C (space group Fd-3m), Mo on C's site, charge -1, 1 unpaired electron, no free-carrier scattering, 1e20 defects/cm³ by r2SCAN + T-matrix and Boltzmann transport (remark: this method missed its lab check on dopants that give free carriers; leaves out scattering by the defect's spin or reorientation; rough, as its electronic state depends on the k-points; the force constants are rough) → LTC at room temperature with a 20 nm boundary MFP 60.6 W m⁻¹ K⁻¹, LTC at room temperature with a 100 nm boundary MFP 157 W m⁻¹ K⁻¹, LTC at room temperature with a 1000 nm boundary MFP 282 W m⁻¹ K⁻¹
rhombohedral ZnInGaO4 (space group R3m, rhombohedral), gallium-site calcium (Ca_Ga), ordered structure, charge state -1, phonon-carrier scattering neglected, defect concentration 1×10²⁰ cm⁻³, directionally averaged by HSE06 (partly with r2SCAN force constants) + T-matrix and Boltzmann transport (remark: the same calculation in r2SCAN missed its lab check on dopants that give free carriers; the real, disordered material conducts heat much less well) → lattice thermal conductivity κ_L at room temperature in the mass-only approximation for defect scattering 25.1 W m⁻¹ K⁻¹
4H-SiC (space group P63mc, hexagonal), silicon-site manganese (Mn_Si), 4H, Si(k) site, charge state -2, 5 unpaired electrons, free-carrier scattering neglected, defect concentration 1 × 10²⁰ cm⁻³, directionally averaged by HSE06 (partly with r2SCAN force constants) + T-matrix and Boltzmann transport (remark: the same calculation in r2SCAN missed its lab check on dopants that give free carriers; leaves out scattering by the defect's spin or reorientation) → lattice thermal conductivity κ_L at room temperature in the mass-only approximation for defect scattering 311 W m⁻¹ K⁻¹
zinc-blende AlAs, aluminum-site carbon (C_Al), N_defect = 1e20 cm^-3, charge state -1, free-carrier scattering omitted by PBEsol (partly with r2SCAN force constants) + T-matrix and Boltzmann transport (remark: the same calculation in r2SCAN missed its lab check on dopants that give free carriers; the defect's scattering is probably a little low; from a small supercell, whose images affect the defect strongly) → LTC at room temperature with the defect modelled solely by changes in interatomic force constants 38.6 W m⁻¹ K⁻¹